First-principles data

At the r2SCAN+SOC level, In₂YRbI₆ in #146 shows an average volume per atom of 48 Å³/atom.